DFT results

near-interface As vacancy at Al2O3 on As-terminated GaAs(001), 6.5 Å into the GaAs from interface 1, the upper As-terminated (001) face of GaAs against Al2O3, at a site bonded to 4 Ga by hybrid DFT (HSE06) (remark: one site in one model; a metastable level; not converged with the cell's size; this method missed its lab check; includes rebonding) => vertical level above valence band of GaAs (charge 0 to -1) 1.06 eV, relaxation energy after the vertical transition (charge 0 to -1) 0.42 eV, vertical level above valence band of GaAs (charge -1 to 0) 0.28 eV, relaxation energy after the vertical transition (charge -1 to 0) 0.37 eV, mass-weighted displacement ΔQ between the charge states (0/-1) 6.9 amu^½ Å
interstitial H in the near-interface region of the HfO2/GaAs(110) system, 1.7 Å into the amorphous HfO2 from interface 2, the lower (110) face of GaAs against HfO2, bonded to 1 O at charge +1, bonded to 1 Ga + 1 Hf at charge -1 by hybrid DFT (HSE06) (remark: one site in one model; one charge is only metastable; the H stays a proton, with its electrons on the stack's own atoms; this method missed its lab check) => vertical level above valence band of GaAs (charge 0 to +1) 0.92 eV, relaxation energy after the vertical transition (charge 0 to +1) 0.65 eV, mass-weighted displacement ΔQ between the charge states (+1/0) 5.5 amu^½ Å
a P vacancy near the interface of pseudomorphic In0.5Ga0.5P on GaAs(001), 0.7 Å into the In0.5Ga0.5P from interface 1, at a site bonded to 3 Ga + 1 In by hybrid DFT (HSE06) (remark: one site in one model; one charge is only metastable; includes a wider rearrangement of the stack; not converged with the cell's size; this method missed its lab check; includes rebonding) => vertical level above valence band of GaAs (charge -2 to -3) 1.62 eV, relaxation energy after the vertical transition (charge -2 to -3) 0.36 eV, vertical level above valence band of GaAs (charge -3 to -2) 0.94 eV, relaxation energy after the vertical transition (charge -3 to -2) 0.32 eV, mass-weighted displacement ΔQ between the charge states (-2/-3) 5.9 amu^½ Å